{"compound": "AlHf4C2Se", "space_group": "No. 187", "method": "r²SCAN", "calculated electronic band gap [eV]": 0.0}
{"compound": "Pd3TiTeSe7", "space_group": "Cm", "method": "HSE06+D3(BJ)", "calculated electronic band gap [eV]": 0.0}
{"compound": "Al3Co2RhHf3", "space_group": "No. 189", "method": "r²SCAN", "calculated electronic band gap [eV]": 0.0}
{"compound": "tetragonal BaTiO3", "space_group": "P4mm", "system": "-2.4% uniaxial strain along [110]", "method": "TASK", "calculated electronic band gap [eV]": 2.6, "measured": "unstrained BaTiO3 (P4mm): band gap 3.25 eV"}